First-principles data

[r2SCAN] ReMo₂WB₈ (Pm): mean W–neighbor distance (10 nearest neighbors) = 2.332 angstrom, mean Re–neighbor distance (10 nearest neighbors) = 2.337 angstrom
[r2SCAN] NbW2Pt2Si6 (Cm): mean W–neighbor distance (10 nearest neighbors) = 2.692 angstrom